| formula | system | functional | remark | result |
|---|---|---|---|---|
| initially bare Mo(100), then modified (added Cl: 1.3 per nm²) | recoil ejection of Cl from the surface, kick along the outward normal to the Cl atom, which has 2 Cl-Mo bonds to the surface and is outermost, 0.79 nm² cell at 0 K | r2SCAN molecular dynamics | not checked against measurements | estimated outward translational energy of the desorbed Cl atom after a recoil of 6.802 eV 2.09 eV |
| aqueous conversion of [Pb(C3H4N2)2(H2O)2]²⁺ (distorted seesaw, singlet, ligand bound by 2 ring N, protonated at ring N ×2) to [Pb(C3H4N2)2(H2O)3]²⁺ (square pyramidal, singlet, ligand bound by 2 ring N, protonated at ring N ×2) | balanced by liquid water; ligand, in any protonation state: imidazole | PBE0-D3(BJ)/SMD//B3LYP-D4 with no outer waters | not checked against measurements | ΔG° at 25 °C 5.5 kJ/mol |
| 3C-gallium phosphide | phosphorus vacancy defect (Vac$_\text{P}$), net magnetization 0 μB (q = +1), 1 μB (q = 0) | HSE06 hybrid DFT | one charge is never the lowest (negative U); such barriers missed their lab check, and real ones can be far lower | Marcus electron-capture barrier, q = +1 0.17 eV; hole capture barrier from Marcus theory (initial charge state 0) 0.47 eV |
| Ta(NtBu)(NEt2)3 adsorbed on a free monolayer of WSe2 | coverage 0.66 per nm², intact | HSE06-D3//r2SCAN+rVV10 | not checked against measurements | adsorption energy, negative when adsorption is favourable -1.54 eV |
| a shorted capacitor of polar (Pca21) Hf0.5Zr0.5O2 (001) between O-ended IrO2(100) electrodes | 8 cation planes thick, ordered alloy, rutile IrO2 strained to fit the film, abrupt single-domain model, polarization counted from cubic fluorite, with 1/2 O removed for each outermost cation at its top interface, polarized away from the top interface, planes counted from the interface that the polarization points away from | r2SCAN+rVV10 | not checked against measurements | PDOS of cation plane 1 at the Fermi level 0.053 per eV per cation; PDOS of cation plane 2 at the Fermi level 0.0028 per eV per cation; PDOS of cation plane 3 at the Fermi level 0.00018 per eV per cation; PDOS of cation plane 4 at the Fermi level 1.4e-05 per eV per cation; PDOS of cation plane 5 at the Fermi level 1.3e-05 per eV per cation; PDOS of cation plane 6 at the Fermi level 0.00016 per eV per cation |
| Ga-Zn-O in the amorphous phase (Ga:Zn at. ratio 5:1) | O atom (bonded to 2 Ga and 1 Zn; 3.94 Å from the defect) at interstitial H (charge -1; as H on metal; nearest metals Ga at 1.7 Å, Ga at 1.9 Å, Ga at 2.7 Å, Ga at 3.3 Å and Ga at 3.4 Å) | LAK on r2SCAN geometries | such values missed their lab check; a learned potential made the glass; usually not the lowest form at this charge; the sign means little, as η is near 1 | oxygen-17 quadrupolar coupling C_Q 4.07 MHz |
| monoclinic zirconia | molybdenum interstitial defect (Mo$_\text{i}$) | r2SCAN with HSE06 band edges | a lower state may be missing; less sure for a partly filled d or f shell; a charge may not be stable; the host's gap may be too narrow | (0/−1) acceptor level above the valence band 4.70 eV; (0/−1) acceptor level below the conduction band 0.51 eV; (−1/−2) double acceptor level above the valence band 4.93 eV; (−1/−2) double acceptor level below the conduction band 0.28 eV |
| the gas-phase dissociative electron attachment e⁻ + Sc(NH2)(OEt)2 → Sc(NH2)(OEt) + OEt⁻ | - | PBE0-D3(BJ)//ωB97X-D3(BJ) | not checked against measurements | thermochemical threshold at 0 K 3.32 eV |